DFT results

1. tetragonal potassium superoxide: AM05 spin magnetic moment of O 0.32 Bohr magnetons
2. tetragonal cesium superoxide: vdW-DF2 spin magnetic moment of O 0.31 Bohr magnetons